First-principles data

rhombohedral MnFe3 (space group R-3m)
functional: MEAM (force field)
lowest zone-centre optic mode frequency (negative when imaginary): 90.65 1/cm

tetragonal W3MoO12 (space group P4mm)
functional: PBEsol
atomic volume: 14 Å³ per atom

TaWCo6 (space group P4/mmm), -1.2% uniaxial strain along [110]
functional: PET-OMat-S (machine-learned potential)
atomic volume: 12 Å³ per atom

orthorhombic Ba3HfZr2O9 (space group Cmmm)
functional: PBE
me*: 0.48 m0

rhombohedral Li8PtO6 (space group R-3), at 2.5 GPa
functional: PBEsol
me*: 3.17 m0

hexagonal Re2Si (space group P63/mmc)
functional: r2SCAN
D(E) averaged from about 0.2 eV below to about 0.2 eV above EF: 0.882 states/eV per atom

WMo3S3Se5 (space group P3m1), -2.4% biaxial strain in the (0001) plane
functional: PBE+D3(BJ)
remark: doubtful: the gap is so narrow that the bands may be inverted
harmonic mean of the directional hole effective masses: 1.322 m0

monoclinic ScInN2 (space group C2/m), -1.6% biaxial strain in the (001) plane
functional: PET-OMAD-S (machine-learned potential)
atomic volume: 12 Å³ per atom

orthorhombic Sr2ZrHfO6 (space group Amm2)
functional: MACE-MPA-0+D3(BJ) (machine-learned potential)
lowest zone-centre optic mode frequency (negative when imaginary): 19.17 1/cm

LaAl3C3 (space group P63/mmc)
functional: PET-OMat-S (machine-learned potential)
atomic volume: 14 Å³ per atom

C, sheet, +2% biaxial strain in its plane
functional: LDA
WF: 4.7 eV

hexagonal WTiS2Te2 (space group P-6m2)
functional: rVV10
ΔHf: -0.6 eV per atom

polar orthorhombic ZrO2, -1% biaxial strain in the (001) plane
functional: r2SCAN
harmonic mean of the directional hole effective masses: 1.995 m0
ΔE vs. the undeformed cell: 3.210 meV per atom
half-trace of the in-plane stress tensor (compression negative): -4.613 GPa

Sc3InN4 (space group Pmmm)
functional: PBEsol
calculated energy band gap: 0.7 eV

MnCoAsCl (space group P3m1), at 4 GPa
functional: MACE-MPA-0 (machine-learned potential)
atomic volume: 17 Å³ per atom

Cd2Sc2InGaO8 (space group C2/m), -1% biaxial strain in the (010) plane
functional: SCAN
me*: 0.27 m0